Simulation summary

## gas-phase reaction Al(CH3CH(CH2)CH3)2Cp → Al(CH3CH(CH2)CH3)(CH3CHCH2)Cp + CH3
a collision-limit estimate on ωB97M(2)//PBE0-D3(BJ) with Lindemann falloff results
remark: not checked against measurements
log10 of an upper bound on the rate constant in s⁻¹ (300 °C, in 100 Pa of N2): -12.2

## the gas-phase reaction CH3NHCCH → CHCNH + CH3
a collision-limit estimate on ωB97M(2)//PBE0-D3(BJ) with Lindemann falloff results
remark: not checked against measurements
log10 of an upper bound on the rate constant in s⁻¹ (300 °C, in 100 Pa of N2): -8.7

## the gas-phase reaction Ni(Me-amd)2 → Ni(CH3NCNCH3)(Me-amd) + CH3, Me-amd: N,N'-dimethylacetamidinate
a collision-limit estimate on ωB97M(2)//PBE0-D3(BJ) with Lindemann falloff results
remark: not checked against measurements
log10 of an upper bound on the rate constant in s⁻¹ (300 °C, in 100 Pa of N2): -11.0

## gas-phase reaction CH2F2 → CH2F + F
a collision-limit estimate on CCSD(T)//PBE0-D3(BJ) with Lindemann falloff results
remark: not checked against measurements
log10 of an upper bound on the rate constant in s⁻¹ (300 °C, in 100 Pa of N2): -30.7

## gas-phase reaction CH3CCN(CH3)CH3 → CH3N(CH3)CCCH2 + H
a collision-limit estimate on ωB97M-V//PBE0-D3(BJ) with Lindemann falloff results
remark: not checked against measurements
log10 of an upper bound on the rate constant in s⁻¹ (300 °C, in 100 Pa of N2): -16.2

## gas-phase reaction Ru(dmpd)2 → Ru(CH3C(CH2)CHC(CH2)CH2) + Hdmpd, Hdmpd: 2,4-dimethyl-1,3-pentadiene, dmpd: 2,4-dimethylpentadienyl
transition-state theory on CCSD(T)//PBE0-D3(BJ) with Lindemann falloff results
remark: the same calculation in ωB97M-V missed its lab check on main-group rates; the saddle lies below the separated products
log10 of an upper bound on the rate constant in s⁻¹ (300 °C, in 100 Pa of N2): -16.2

## the gas-phase reaction Ir(acac)(cod) → Ir(cod) + acac, acac: acetylacetonate, cod: 1,5-cyclooctadiene
a collision-limit estimate on ωB97M(2)//PBE0-D3(BJ) with Lindemann falloff results
remark: not checked against measurements
log10 of an upper bound on the rate constant in s⁻¹ (300 °C, in 100 Pa of N2): -25.1

## gas-phase reaction AlH3(N(CH3)3) → AlH3 + N(CH3)3
a collision-limit estimate on CCSD(T)//PBE0-D3(BJ) with Lindemann falloff results
remark: not checked against measurements
log10 of an upper bound on the rate constant in s⁻¹ (300 °C, in 100 Pa of N2): 4.1

## gas-phase reaction RuI3 → RuI2 + I
a collision-limit estimate on CCSD(T)//PBE0-D3(BJ) with Lindemann falloff results
remark: not checked against measurements; the program warned about an electronic state; spin-orbit coupling is treated only roughly
log10 of an upper bound on the rate constant in s⁻¹ (300 °C, in 100 Pa of N2): -1.4

## gas-phase reaction AlH2(CH3) → AlH2 + CH3
a collision-limit estimate on ωB97M-V//PBE0-D3(BJ) with Lindemann falloff results
remark: not checked against measurements
log10 of an upper bound on the rate constant in s⁻¹ (300 °C, in 100 Pa of N2): -15.5

## gas-phase reaction SiBr3N(CH3)2 → SiBr3NCH3 + CH3
a collision-limit estimate on CCSD(T)//PBE0-D3(BJ) with Lindemann falloff results
remark: not checked against measurements
log10 of an upper bound on the rate constant in s⁻¹ (300 °C, in 100 Pa of N2): -13.6

## the gas-phase reaction SiF(CH3)3 → SiF(CH3)2 + CH3
a collision-limit estimate on PBE0-D3(BJ) with Lindemann falloff results
remark: not checked against measurements
log10 of an upper bound on the rate constant in s⁻¹ (300 °C, in 100 Pa of N2): -16.0

## gas-phase reaction MoHCp(CO)3 → MoH(CO)3 + Cp
a collision-limit estimate on r2SCAN-D4//PBE0-D3(BJ) with Lindemann falloff results
remark: not checked against measurements
log10 of an upper bound on the rate constant in s⁻¹ (300 °C, in 100 Pa of N2): -21.6

## gas-phase reaction Ir(EtCp)(chd) → Ir(chd) + EtCp, chd: 1,3-cyclohexadiene
a collision-limit estimate on ωB97M-V//PBE0-D3(BJ) with Lindemann falloff results
remark: not checked against measurements
log10 of an upper bound on the rate constant in s⁻¹ (300 °C, in 100 Pa of N2): -27.1

## the gas-phase reaction HiPr-amd → CH3CH(CH3)NHC(CH3)N + CH3CHCH3, HiPr-amd: N,N'-diisopropylacetamidine
a collision-limit estimate on r2SCAN-D4//PBE0-D3(BJ) with Lindemann falloff results
remark: not checked against measurements
log10 of an upper bound on the rate constant in s⁻¹ (300 °C, in 100 Pa of N2): -5.3

## gas-phase reaction cyclo[CH(CH(CH3)2)CH2CH2CH(CH3)CH2CH2] → cyclo[CH(CH3)CH2CH2CH(CHCH3)CH2CH2] + CH3
a collision-limit estimate on CCSD(T)//PBE0-D3(BJ) with Lindemann falloff results
remark: not checked against measurements
log10 of an upper bound on the rate constant in s⁻¹ (300 °C, in 100 Pa of N2): -12.5

## the gas-phase reaction SiClF3 → SiF3 + Cl
a collision-limit estimate on CCSD(T)//PBE0-D3(BJ) with Lindemann falloff results
remark: not checked against measurements
log10 of an upper bound on the rate constant in s⁻¹ (300 °C, in 100 Pa of N2): -28.0

## gas-phase reaction SiCl3N(C(CH3)(NCH(CH3)2))(CH(CH3)2) → SiCl3N(C(CH3)(NCH(CH3)2))(CHCH3) + CH3
a collision-limit estimate on PBE0-D3(BJ) with Lindemann falloff results
remark: not checked against measurements
log10 of an upper bound on the rate constant in s⁻¹ (300 °C, in 100 Pa of N2): -7.9

## gas-phase reaction Hacac → CH3C(OH)CHCO + CH3, Hacac: acetylacetone (enol)
a collision-limit estimate on CCSD(T)//PBE0-D3(BJ) with Lindemann falloff results
remark: not checked against measurements
log10 of an upper bound on the rate constant in s⁻¹ (300 °C, in 100 Pa of N2): -15.2

## gas-phase reaction P(CH3)3 → P(CH3)2 + CH3
a collision-limit estimate on PBE0-D3(BJ) with Lindemann falloff results
remark: not checked against measurements
log10 of an upper bound on the rate constant in s⁻¹ (300 °C, in 100 Pa of N2): -8.4

## gas-phase reaction HCl → Cl + H
a collision-limit estimate on CCSD(T)//PBE0-D3(BJ) with Lindemann falloff results
remark: not checked against measurements
log10 of an upper bound on the rate constant in s⁻¹ (300 °C, in 100 Pa of N2): -31.6

## gas-phase reaction CH3CH(CH3)NC(CH3)NC(CH3)CH3 → CH3CHNC(CH3)NC(CH3)CH3 + CH3
a collision-limit estimate on ωB97M(2)//PBE0-D3(BJ) with Lindemann falloff results
remark: not checked against measurements
log10 of an upper bound on the rate constant in s⁻¹ (300 °C, in 100 Pa of N2): -10.3

## the gas-phase reaction Hf(N(CH3)2)3Cp → Hf(N(CH3)2)3 + Cp
a collision-limit estimate on PBE0-D3(BJ) with Lindemann falloff results
remark: not checked against measurements
log10 of an upper bound on the rate constant in s⁻¹ (300 °C, in 100 Pa of N2): -16.3

## gas-phase reaction Al(CH3CH(CH3)O)I2 → AlI2 + CH3CH(CH3)O
a collision-limit estimate on ωB97M-V//PBE0-D3(BJ) with Lindemann falloff results
remark: not checked against measurements
log10 of an upper bound on the rate constant in s⁻¹ (300 °C, in 100 Pa of N2): -22.7

## gas-phase reaction CH3C(O)CHCCH2 → CH3CO + CH2CCH
a collision-limit estimate on r2SCAN-D4//PBE0-D3(BJ) with Lindemann falloff results
remark: not checked against measurements
log10 of an upper bound on the rate constant in s⁻¹ (300 °C, in 100 Pa of N2): -7.8

## the gas-phase reaction (CH3)2NNH2 → N(CH3)2 + NH2
a collision-limit estimate on ωB97M(2)//PBE0-D3(BJ) with Lindemann falloff results
remark: not checked against measurements
log10 of an upper bound on the rate constant in s⁻¹ (300 °C, in 100 Pa of N2): -5.4

## the gas-phase reaction AlF → Al + F
a collision-limit estimate on ωB97M(2)//PBE0-D3(BJ) with Lindemann falloff results
remark: not checked against measurements
log10 of an upper bound on the rate constant in s⁻¹ (300 °C, in 100 Pa of N2): -54.1

## gas-phase reaction Cu(acac)2 → Cu(acac) + acac, acac: acetylacetonate
a collision-limit estimate on PBE0-D3(BJ) with Lindemann falloff results
remark: not checked against measurements
log10 of an upper bound on the rate constant in s⁻¹ (300 °C, in 100 Pa of N2): -7.2

## the gas-phase reaction Si(CH3)3(OC(CF3)(CHC(CF3)(O))) → Si(CH3)2(OC(CF3)(CHC(CF3)(O))) + CH3
a collision-limit estimate on r2SCAN-D4//PBE0-D3(BJ) with Lindemann falloff results
remark: not checked against measurements
log10 of an upper bound on the rate constant in s⁻¹ (300 °C, in 100 Pa of N2): 6.2

## gas-phase reaction BH2I → BH2 + I
a collision-limit estimate on PBE0-D3(BJ) with Lindemann falloff results
remark: not checked against measurements
log10 of an upper bound on the rate constant in s⁻¹ (300 °C, in 100 Pa of N2): -21.0

## gas-phase reaction Si3H8 → SiH3SiH2 + SiH3
a collision-limit estimate on PBE0-D3(BJ) with Lindemann falloff results
remark: not checked against measurements
log10 of an upper bound on the rate constant in s⁻¹ (300 °C, in 100 Pa of N2): -9.1

## gas-phase reaction C2H4 → CH2CH + H
a collision-limit estimate on ωB97M(2)//PBE0-D3(BJ) with Lindemann falloff results
remark: not checked against measurements
log10 of an upper bound on the rate constant in s⁻¹ (300 °C, in 100 Pa of N2): -27.0